## rutile SnO2, substitutional Co on the Sn site (CoSn), neutral charge state with 1 unpaired electron
DFT (r2SCAN) results
displacement of Co from the lattice site: 0.00 Å